Calculations on an O atom (neighbours Ga at 1.89 Å (which has 4 O), Zn at 1.97 Å (4 O), In at 2.13 Å (5 O), In at 2.21 Å (5 O); 2.91 Å from the defect) at an O vacancy (charge +2; the missing O was bonded to 1 In, 1 Ga and 2 Zn; nearest metals Zn at 2.1 Å, In at 2.5 Å, Ga at 2.6 Å, Zn at 2.7 Å and Zn at 3.5 Å) in non-crystalline In–Ga–Zn oxide with [In]:[Ga]:[Zn] = 4:2:3 with r2SCAN with a full core hole (remark: such values missed their lab check; a learned potential made the glass; includes a lasting rearrangement of the glass) yield a shift of the onset of the O K-edge absorption (relative to the same atom without the defect) of 0.98 eV and a shift of the centroid of the O K-edge absorption (relative to the same atom without the defect) of 0.13 eV.
Calculations on an O atom (of a hydroxyl; neighbours Ga at 2.01 Å (which has 5 O), In at 2.18 Å (6 O), In at 2.38 Å (6 O); H at 0.972 Å; 0.97 Å from the defect) at interstitial H (charge +1; as a hydroxyl; nearest metals Ga at 2.5 Å, In at 2.6 Å, In at 2.8 Å, In at 2.8 Å and In at 3.1 Å) in non-crystalline In–Ga–Zn oxide with [In]:[Ga]:[Zn] = 2:3:1 with LAK with a full core hole on r2SCAN geometries (remark: such values missed their lab check; a learned potential made the glass) yield a shift of the onset of the O K-edge absorption (relative to the same atom without the defect) of 2.21 eV and a shift of the centroid of the O K-edge absorption (relative to the same atom without the defect) of 0.85 eV.
With LAK with a full core hole on r2SCAN geometries, we obtain for an O atom (neighbours Ga at 1.85 Å (which has 4 O), Ga at 1.90 Å (5 O), In at 2.12 Å (6 O); 3.77 Å from the defect) at an O vacancy (charge +2; the missing O was bonded to 2 Ga and 1 Zn; nearest metals Zn at 2.0 Å, Ga at 2.4 Å, Ga at 3.0 Å, Zn at 3.5 Å and In at 3.6 Å) in amorphous In-Ga-Zn oxide (In:Ga:Zn = 1:4:1) (remark: such values missed their lab check; a learned potential made the glass) a shift of the onset of the O K-edge absorption (relative to the same atom without the defect) of -0.71 eV and a shift of the centroid of the O K-edge absorption (relative to the same atom without the defect) of 0.99 eV.
With r2SCAN with a full core hole, we obtain for an O atom (neighbours Zn at 1.93 Å (which has 4 O), In at 2.11 Å (6 O), In at 2.15 Å (5 O), In at 2.53 Å (4 O); 3.1 Å from the defect) at an O vacancy (charge 0; the missing O was bonded to 4 In; nearest metals In at 1.8 Å, In at 2.1 Å, In at 2.2 Å, In at 2.8 Å and In at 3.5 Å) in non-crystalline In–Ga–Zn oxide with [In]:[Ga]:[Zn] = 4:1:1 (remark: such values missed their lab check; a learned potential made the glass; includes a lasting rearrangement of the glass) a shift of the onset of the O K-edge absorption (relative to the same atom without the defect) of -0.80 eV and a shift of the centroid of the O K-edge absorption (relative to the same atom without the defect) of -0.14 eV.
Calculations on an O atom (neighbours Ga at 1.83 Å (which has 4 O), Ga at 1.93 Å (5 O), Ga at 1.97 Å (4 O); 3.03 Å from the defect) at an O vacancy (charge 0; the missing O was bonded to 3 Ga; nearest metals Ga at 1.4 Å, Ga at 1.7 Å, Ga at 2.3 Å, Ga at 3.3 Å and Ga at 3.4 Å) in amorphous form of Ga2O3 with r2SCAN with half a core hole (remark: such values missed their lab check; a learned potential made the glass; includes a lasting rearrangement of the glass) yield a shift of the onset of the O K-edge absorption (relative to the same atom without the defect) of -0.98 eV and a shift of the centroid of the O K-edge absorption (relative to the same atom without the defect) of -0.04 eV.
With LAK with a full core hole on r2SCAN geometries, we obtain for an O atom (of a hydroxyl; neighbours In at 2.16 Å (which has 6 O), In at 2.20 Å (5 O), Ga at 2.26 Å (6 O); H at 0.989 Å; 0.99 Å from the defect) at interstitial H (charge +1; as a hydroxyl; nearest metals Ga at 2.3 Å, In at 2.5 Å, In at 2.5 Å, Ga at 2.7 Å and Ga at 2.9 Å) in amorphous InGaO_x (In/Ga = 1/2) (remark: such values missed their lab check; a learned potential made the glass) a shift of the onset of the O K-edge absorption (relative to the same atom without the defect) of 1.57 eV and a shift of the centroid of the O K-edge absorption (relative to the same atom without the defect) of 0.73 eV.
Calculations on an O atom (neighbours In at 2.02 Å (which has 4 O), In at 2.07 Å (5 O), In at 2.19 Å (5 O); 2.58 Å from the defect) at an O vacancy (charge +2; the missing O was bonded to 4 In; nearest metals In at 2.3 Å, In at 2.5 Å, In at 2.6 Å, In at 2.9 Å and In at 3.2 Å) in amorphous In-Ga-Zn oxide (In:Ga:Zn = 3:2:1) with r2SCAN with a full core hole (remark: such values missed their lab check; a learned potential made the glass) yield a shift of the onset of the O K-edge absorption (relative to the same atom without the defect) of -0.62 eV and a shift of the centroid of the O K-edge absorption (relative to the same atom without the defect) of -0.09 eV.
With r2SCAN with a full core hole, we obtain for an O atom (neighbours Zn at 1.95 Å (which has 4 O), Zn at 1.98 Å (4 O), Zn at 2.01 Å (4 O), Zn at 2.02 Å (3 O); 3.26 Å from the defect) at an O vacancy (charge 0; the missing O was bonded to 4 Zn; nearest metals Zn at 1.5 Å, Zn at 1.6 Å, Zn at 1.9 Å, Zn at 2.2 Å and Zn at 3.1 Å) in amorphous GaZnO_x (Ga/Zn = 1/2) (remark: such values missed their lab check; a learned potential made the glass) a shift of the onset of the O K-edge absorption (relative to the same atom without the defect) of -0.38 eV and a shift of the centroid of the O K-edge absorption (relative to the same atom without the defect) of -0.06 eV.
With LAK with a full core hole on r2SCAN geometries, we obtain for an O atom (of a hydroxyl; neighbours Zn at 1.97 Å (which has 5 O), Zn at 2.07 Å (5 O), Zn at 2.09 Å (5 O); H at 0.970 Å; 0.97 Å from the defect) at interstitial H (charge +1; as a hydroxyl; nearest metals Zn at 2.4 Å, Zn at 2.4 Å, Zn at 2.5 Å, Zn at 2.7 Å and In at 2.7 Å) in non-crystalline In–Ga–Zn oxide with [In]:[Ga]:[Zn] = 1:1:4 (remark: such values missed their lab check; a learned potential made the glass) a shift of the onset of the O K-edge absorption (relative to the same atom without the defect) of 1.91 eV and a shift of the centroid of the O K-edge absorption (relative to the same atom without the defect) of 0.76 eV.
Calculations on an O atom (neighbours Ga at 1.87 Å (which has 5 O), In at 2.08 Å (4 O), In at 2.21 Å (5 O); 1.61 Å from the defect) at an O vacancy (charge +2; the missing O was bonded to 2 In, 1 Ga and 1 Zn; nearest metals In at 2.1 Å, Ga at 2.4 Å, In at 2.7 Å, Zn at 2.7 Å and In at 3.5 Å) in non-crystalline In–Ga–Zn oxide with [In]:[Ga]:[Zn] = 2:1:1 with r2SCAN with a full core hole (remark: such values missed their lab check; a learned potential made the glass) yield a shift of the onset of the O K-edge absorption (relative to the same atom without the defect) of -0.07 eV and a shift of the centroid of the O K-edge absorption (relative to the same atom without the defect) of -0.19 eV.
With r2SCAN with half a core hole, we obtain for an O atom (neighbours Zn at 2.05 Å (which has 4 O), In at 2.05 Å (5 O), Zn at 2.07 Å (4 O), In at 2.28 Å (5 O); 2.5 Å from the defect) at an O vacancy (charge +2; the missing O was bonded to 1 In and 3 Zn; nearest metals Zn at 2.0 Å, Zn at 2.0 Å, Zn at 2.3 Å, In at 2.7 Å and In at 3.3 Å) in amorphous InZnO_x (In/Zn = 2/1) (remark: such values missed their lab check; a learned potential made the glass) a shift of the onset of the O K-edge absorption (relative to the same atom without the defect) of -0.44 eV and a shift of the centroid of the O K-edge absorption (relative to the same atom without the defect) of -0.12 eV.
Calculations on an O atom (neighbours Ga at 1.83 Å (which has 4 O), Zn at 2.04 Å (4 O), Zn at 2.08 Å (4 O), Zn at 2.23 Å (5 O); 3.88 Å from the defect) at an O vacancy (charge +2; the missing O was bonded to 4 Zn; nearest metals Zn at 1.6 Å, Zn at 1.9 Å, Zn at 2.2 Å, Zn at 2.5 Å and Zn at 3.1 Å) in amorphous GaZnO_x (Ga/Zn = 1/5) with r2SCAN with half a core hole (remark: such values missed their lab check; a learned potential made the glass; includes a lasting rearrangement of the glass) yield a shift of the onset of the O K-edge absorption (relative to the same atom without the defect) of -0.42 eV and a shift of the centroid of the O K-edge absorption (relative to the same atom without the defect) of -0.08 eV.
With r2SCAN with a full core hole, we obtain for an O atom (neighbours Zn at 1.89 Å (which has 4 O), Zn at 1.96 Å (4 O), In at 2.14 Å (5 O); 2.31 Å from the defect) at an O vacancy (charge +2; the missing O was bonded to 2 In and 2 Zn; nearest metals Zn at 2.3 Å, In at 2.3 Å, In at 2.3 Å, Zn at 2.8 Å and Zn at 3.2 Å) in amorphous In-Ga-Zn oxide (In:Ga:Zn = 1:1:2) (remark: such values missed their lab check; a learned potential made the glass) a shift of the onset of the O K-edge absorption (relative to the same atom without the defect) of -0.39 eV and a shift of the centroid of the O K-edge absorption (relative to the same atom without the defect) of -0.02 eV.
Calculations on an O atom (neighbours Zn at 1.84 Å (which has 4 O), Ga at 1.87 Å (4 O), In at 2.16 Å (6 O); 2.16 Å from the defect) at an O vacancy (charge +2; the missing O was bonded to 1 In, 1 Ga and 1 Zn; nearest metals In at 2.1 Å, Ga at 2.1 Å, Zn at 2.4 Å, In at 3.2 Å and Ga at 3.3 Å) in non-crystalline In–Ga–Zn oxide with [In]:[Ga]:[Zn] = 3:1:1 with r2SCAN with half a core hole (remark: such values missed their lab check; a learned potential made the glass) yield a shift of the onset of the O K-edge absorption (relative to the same atom without the defect) of -0.05 eV and a shift of the centroid of the O K-edge absorption (relative to the same atom without the defect) of -0.06 eV.
Calculations on a hydroxyl's O at interstitial H (charge +1) in amorphous InGaO_x (In/Ga = 2/1) with LAK with a full core hole on r2SCAN geometries (remark: such values missed their lab check; a learned potential made the glass; some sites include a lasting rearrangement of the glass) yield a shift of the onset of the O K-edge absorption (relative to the same atom without the defect, mean over 33 sites) of 1.87 eV, a shift of the onset of the O K-edge absorption (relative to the same atom without the defect, lowest of 33 sites) of 1.03 eV, a shift of the onset of the O K-edge absorption (relative to the same atom without the defect, highest of 33 sites) of 2.54 eV, a scatter (1σ) of the shift of the onset of the O K-edge absorption (over 33 sites) of 0.35 eV, a shift of the onset of the O K-edge absorption (relative to the same atom without the defect, mean over the 7 sites where it's bonded to 2 In) of 1.53 eV and a shift of the onset of the O K-edge absorption (relative to the same atom without the defect, mean over the 4 sites where it's bonded to 2 In and 1 Ga) of 2.04 eV.
Calculations on an O atom (neighbours Ga at 1.83 Å (which has 4 O), Ga at 1.90 Å (3 O), Zn at 1.99 Å (4 O); 3.01 Å from the defect) at an O vacancy (charge 0; the missing O was bonded to 2 Ga and 1 Zn; nearest metals Ga at 1.6 Å, Ga at 1.8 Å, Zn at 2.5 Å, Ga at 3.0 Å and Ga at 3.3 Å) in amorphous GaZnO_x (Ga/Zn = 5/1) with LAK with a full core hole on r2SCAN geometries (remark: such values missed their lab check; a learned potential made the glass) yield a shift of the onset of the O K-edge absorption (relative to the same atom without the defect) of -0.60 eV and a shift of the centroid of the O K-edge absorption (relative to the same atom without the defect) of 0.06 eV.
With r2SCAN with half a core hole, we obtain for an O atom (neighbours In at 2.11 Å (which has 5 O), In at 2.19 Å (6 O), In at 2.31 Å (6 O), In at 2.34 Å (6 O), In at 2.62 Å (6 O); 2.44 Å from the defect) at an O vacancy (charge +2; the missing O was bonded to 3 In; nearest metals In at 2.2 Å, In at 2.3 Å, In at 2.4 Å, In at 3.1 Å and In at 3.2 Å) in amorphous form of In2O3 (remark: such values missed their lab check; a learned potential made the glass) a shift of the onset of the O K-edge absorption (relative to the same atom without the defect) of -0.01 eV and a shift of the centroid of the O K-edge absorption (relative to the same atom without the defect) of -0.28 eV.
Calculations on an O atom (neighbours Ga at 1.93 Å (which has 4 O), Zn at 2.02 Å (4 O), Zn at 2.02 Å (4 O), In at 2.11 Å (4 O); 3.98 Å from the defect) at an O vacancy (charge 0; the missing O was bonded to 1 In, 2 Ga and 1 Zn; nearest metals In at 1.6 Å, Ga at 2.0 Å, Zn at 2.1 Å, Ga at 2.2 Å and Zn at 3.6 Å) in amorphous In-Ga-Zn oxide (In:Ga:Zn = 1:3:2) with LAK with a full core hole on r2SCAN geometries (remark: such values missed their lab check; a learned potential made the glass) yield a shift of the onset of the O K-edge absorption (relative to the same atom without the defect) of 0.30 eV and a shift of the centroid of the O K-edge absorption (relative to the same atom without the defect) of -0.10 eV.
Calculations on an O atom (of a hydroxyl; neighbours Ga at 1.86 Å (which has 4 O), Ga at 1.93 Å (4 O); H at 0.997 Å; 1.0 Å from the defect) at interstitial H (charge +1; as a hydroxyl; nearest metals Ga at 2.4 Å, Ga at 2.5 Å, Zn at 2.9 Å, Zn at 3.1 Å and Ga at 3.2 Å) in amorphous InGaZnO4 with a low mass density of 5.24 g cm⁻³ with r2SCAN with a full core hole (remark: such values missed their lab check; a learned potential made the glass) yield a shift of the onset of the O K-edge absorption (relative to the same atom without the defect) of 1.58 eV and a shift of the centroid of the O K-edge absorption (relative to the same atom without the defect) of 1.11 eV.
Calculations on an O atom (of a hydroxyl; neighbours Ga at 1.87 Å (which has 4 O), Ga at 2.06 Å (5 O); H at 0.972 Å; 0.97 Å from the defect) at interstitial H (charge +1; as a hydroxyl; nearest metals Ga at 2.4 Å, Ga at 2.5 Å, Ga at 2.6 Å, Ga at 2.8 Å and Ga at 3.1 Å) in amorphous InGaO_x (In/Ga = 1/5) with r2SCAN with half a core hole (remark: such values missed their lab check; a learned potential made the glass; includes a lasting rearrangement of the glass) yield a shift of the onset of the O K-edge absorption (relative to the same atom without the defect) of 2.13 eV and a shift of the centroid of the O K-edge absorption (relative to the same atom without the defect) of 1.28 eV.
With LAK with a full core hole on r2SCAN geometries, we obtain for an O atom (neighbours Ga at 1.83 Å (which has 4 O), Zn at 1.89 Å (3 O), Zn at 2.06 Å (4 O); 3.32 Å from the defect) at an O vacancy (charge 0; the missing O was bonded to 2 Ga and 1 Zn; nearest metals Ga at 1.2 Å, Ga at 1.5 Å, Zn at 2.7 Å, Ga at 3.5 Å and Zn at 3.6 Å) in amorphous Ga-Zn oxide (Ga:Zn = 2:1) (remark: such values missed their lab check; a learned potential made the glass; includes a lasting rearrangement of the glass) a shift of the onset of the O K-edge absorption (relative to the same atom without the defect) of -0.01 eV and a shift of the centroid of the O K-edge absorption (relative to the same atom without the defect) of 0.05 eV.
With r2SCAN with a full core hole, we obtain for an O atom (neighbours Ga at 1.92 Å (which has 4 O), Ga at 2.00 Å (5 O), In at 2.32 Å (6 O), In at 2.34 Å (6 O); 2.5 Å from the defect) at an O vacancy (charge +2; the missing O was bonded to 3 In and 1 Ga; nearest metals In at 2.0 Å, In at 2.0 Å, Ga at 2.2 Å, In at 2.6 Å and Ga at 3.7 Å) in amorphous In-Ga oxide (In:Ga = 3:1) (remark: such values missed their lab check; a learned potential made the glass) a shift of the onset of the O K-edge absorption (relative to the same atom without the defect) of 0.02 eV and a shift of the centroid of the O K-edge absorption (relative to the same atom without the defect) of 0.06 eV.
Calculations on an O atom (neighbours Zn at 1.99 Å (which has 4 O), Zn at 2.01 Å (4 O), Zn at 2.01 Å (4 O), In at 2.08 Å (4 O); 2.63 Å from the defect) at an O vacancy (charge 0; the missing O was bonded to 2 In and 1 Zn; nearest metals In at 1.6 Å, Zn at 1.6 Å, In at 2.1 Å, Zn at 2.9 Å and Zn at 3.2 Å) in amorphous InZnO_x (In/Zn = 1/2) with r2SCAN with half a core hole (remark: such values missed their lab check; a learned potential made the glass) yield a shift of the onset of the O K-edge absorption (relative to the same atom without the defect) of -1.05 eV and a shift of the centroid of the O K-edge absorption (relative to the same atom without the defect) of -0.29 eV.
With r2SCAN with a full core hole, we obtain for an O atom (neighbours In at 2.02 Å (which has 5 O), In at 2.09 Å (5 O), In at 2.10 Å (3 O); 2.88 Å from the defect) at an O vacancy (charge 0; the missing O was bonded to 1 In and 2 Zn; nearest metals In at 1.7 Å, Zn at 1.7 Å, Zn at 2.6 Å, In at 3.5 Å and In at 3.6 Å) in amorphous In-Zn oxide (In:Zn = 5:1) (remark: such values missed their lab check; a learned potential made the glass) a shift of the onset of the O K-edge absorption (relative to the same atom without the defect) of -0.12 eV and a shift of the centroid of the O K-edge absorption (relative to the same atom without the defect) of -0.14 eV.